| formula | space group | system | theory | remark | Bader charge of the Ta atom in charge state +4 [e] | Bader charge of the Ta atom in charge state +3 [e] | Bader charge of the Ta atom in charge state +2 [e] | Bader charge of the Ta atom in charge state +1 [e] |
|---|---|---|---|---|---|---|---|---|
| wurtzite BeO | P6$_{3}$mc | Ta at an interstitial site (Ta$_{i}$) | DFT (r2SCAN) | the guest may have taken a host atom's site; this charge state isn't settled; may be far off, from a poor partition | 2.45 | 1.96 | 1.56 | 0.80 |